| crystal | space group | case | method | remark | result |
|---|---|---|---|---|---|
| BaMg₄Ge₃ | P4/mmm | neutral vacant germanium site (Va(Ge)) (8-fold site), 32-atom cell, from the pure elements | PBEsol | - | formation energy E_f 2.14 eV |
| MgSc₂Co (110) | P4/mmm | 6.6 Å film | WC | doubtful | DOS near E_F (about ±0.2 eV) 1.022 states/eV per atom |
| famatinite-type InGa₃P₄ | - | neutral vacant indium site (Va(In)), 32-atom cell | PBEsol+D3 | doubtful | M_tot per cell 0.184 μ_B; highest spin moment of any atom 0.035 μ_B |
| Sr₄In₂Ga (101̄1) | R3̄m | 9.5 Å film | WC | - | vacuum work function 2.72 eV |
| Sr₈Ca | I4/mmm | - | BEEF-vdW | - | DOS near E_F (about ±0.2 eV) 1.312 states/eV per atom |
| BaMnS₂O₈ | P321 | neutral vacant oxygen site (Va(O)) (4-fold site), 36-atom cell | HSE06 | - | computed largest energy gap near the Fermi level 5.529 eV; computed E_gap (HOMO-LUMO) 5.529 eV; M_tot per cell 15 μ_B; highest spin moment of any atom 4.447 μ_B |
| PtPd5GeSi2 | Amm2 | - | r2SCAN | - | a-axis lattice constant 3.608 Å; b 11.04 Å; c-axis length 6.619 Å |
| Zr₃TaN₂ | Cmcm | - | SevenNet-0 (machine-learned potential) | - | cell volume per atom 15.6 Å3/atom |
| Zr₂Pd₉Ge | P4/mmm | substitutional scandium impurity at the zirconium site (Sc(Zr)), 1 in 4 | AM05 | doubtful: the average over energy may be far from the value at the Fermi level itself, and can even change the other way | DOS near E_F (about ±0.4 eV) 0.270 states/eV per atom |
| Ti₂TaMn (110) | P4/mmm | 8.4 Å film | PBEsol | - | γ_surf 2.37 J m⁻² |
| ScNi₇ | P6̄m2 | substitutional zinc impurity at the nickel site (Zn(Ni)) (site 3 of 3), 1 in 21 | PBEsol | - | DOS near E_F (about ±0.4 eV) 1.314 states/eV per atom; spin polarization ratio near the Fermi energy -30.77 %; M_tot per cell 5.366 μ_B; highest spin moment of any atom 0.413 μ_B |
| Hf₂Zr₃C₂N₃ | R3m | substitutional fluorine impurity at the carbon site (F(C)) (next to 3 Hf and 3 Zr), 1 in 8 | HSE06 | - | DOS near E_F (about ±0.4 eV) 0.238 states/eV per atom |